DFT results

Formula, Case, Method, Remark, Reverse H/D kinetic isotope effect at 125 °C, Reverse H/D kinetic isotope effect at 400 °C
an O vacancy near the interface of amorphous Al2O3 on β-Ga2O3(-201), "0.7 Å into the amorphous Al2O3 from interface 2, total charge +2, reaction: H in the O vacancy + H on a nearby anion → the vacancy + H2", r²SCAN + harmonic transition-state theory, "one path at one site in one model; only H's modes are counted, with one too many at the saddle; no tunnelling; not checked against measurements", 1.8, 1.5
regular C–O bond in the interfacial region of SiO₂ on 4H-SiC(11̄00), "0.4 Å into the amorphous SiO2 from interface 1, total charge 0, reaction: C-O + H2O → C-OH + H-O", r²SCAN + harmonic transition-state theory, "one path at one site in one model; may include a change elsewhere in the stack; the products have a lower arrangement; only H's modes are counted, with one too many at the saddle; no tunnelling; not checked against measurements", 1.2, 1.1
regular Ge-Ge bond near the GeO₂/Ge(001) interface (model 2), "0.0 Å into the Ge from interface 1, total charge +1, reaction: Ge-H-Ge → Ge-Ge + H on a nearby anion", r²SCAN + harmonic transition-state theory, one path at one site in one model; the products have a lower arrangement; only H's modes are counted; no tunnelling; not checked against measurements, 5.2, 2.6
dangling bond of N3≡Ga• type near the GaN(11̄00)/SiO₂ interface, "0.7 Å into the GaN from interface 2, total charge +1, reaction: Ga-H + H on an anion → bare Ga + H2", r²SCAN + harmonic transition-state theory, one path at one site in one model; only H's modes are counted; no tunnelling; not checked against measurements, 2.1, 2.0
In dangling bond (backed by two As and two O) near the Al₂O₃/In-terminated InAs(001) interface, "1.0 Å into the InAs from interface 1, the upper cation-terminated (001) face of InAs against Al2O3, total charge +1, reaction: In-H + H on an anion → bare In + H2", r²SCAN + harmonic transition-state theory, "one path at one site in one model; may include a change elsewhere in the stack; only H's modes are counted, with one too many at the saddle; no tunnelling; not checked against measurements", 0.7, 0.9
an O vacancy near the interface of SiO2 on relaxed Si0.25Ge0.75(001), "0.1 Å into the Si0.25Ge0.75 from interface 1, total charge +1, reaction: Si-H-Si → Si-Si + H on a nearby anion", r²SCAN + harmonic transition-state theory, one path at one site in one model; the products have a lower arrangement; only H's modes are counted; no tunnelling; not checked against measurements, 3.6, 2.2